Cu2 Li1 S4 Ta1(001) surface [P-42m] (against: water) was studied in HSE06, as a correction to r²SCAN+rVV10, where its ionization energy (HSE06) equals 4.46 eV and its HSE06 electron affinity equals 1.59 eV.
Within HSE06, as a correction to r²SCAN, In2 Na3 S6 Sc1(131) surface [C2/m] (against: water) is found to have an ionization energy (HSE06) of 6.04 eV and a HSE06 electron affinity of 3.16 eV.